First-principles data

When SOCl2 (thionyl chloride) (space group P21/c) (at 1 GPa) is calculated with rev-vdW-DF2 (remark: doubtful), the hole conductivity effective mass (directional harmonic mean) is 4.469 m_e.